compound	space group	method	calculated smallest direct gap [eV]
Pb3Se2Sn2Te3	R3m, #160	HSE06	0.486